non-crystalline SiO2 with 4.1 surface OH groups per square nanometer, reaction [C4H9O3P]H* + HfCl4 → [C4H9O3P]HfCl3* + HCl at a full inhibitor layer of butylphosphonic acid (bound by BuPO3H2 + OH* → PC4H10O3* + H2O; 3.4 per nm²), in-plane cell area 1.45 nm², pressure of the gas 10 Pa
functional: transition-state theory on rev-vdW-DF2//r²SCAN+rVV10
remark: not checked against measurements; an unconfirmed saddle; one patch of a glass that a learned potential made; the slab has a lower form; with estimated vibrations
k_B T² d ln k/dT for the reaction from the adsorbed state at 250 °C: 0.78 eV
log10 of the forward rate constant from the adsorbed state (s⁻¹) at 250 °C: 5.6
log10 of the reaction probability at 250 °C: 0.0

non-crystalline Si3N4 with 4.3 surface NH2 and 4.3 surface NH per square nanometer, reaction [C5H8O2]H* + RuO4 → [C5H8O2]ORuO2(OH)* at a full inhibitor layer of pivalic acid (bound by tBuCOOH + NH2* → C5H9O2* + NH3; 3.4 per nm²), less one molecule per cell,, in-plane cell area 1.16 nm², pressure of the gas 10 Pa
functional: transition-state theory on rev-vdW-DF2//r²SCAN+rVV10
remark: not checked against measurements; an unconfirmed saddle; its edge-sharing tetrahedra may be unusually reactive; one patch of a glass that a learned potential made; the slab has a lower form; with estimated vibrations
k_B T² d ln k/dT for the reaction from the adsorbed state at 250 °C: 1.12 eV
log10 of the forward rate constant from the adsorbed state (s⁻¹) at 250 °C: 1.0
log k_b (base 10, backward reaction, s⁻¹) at 250 °C: -2.4
log10 of the reaction probability at 250 °C: -9.8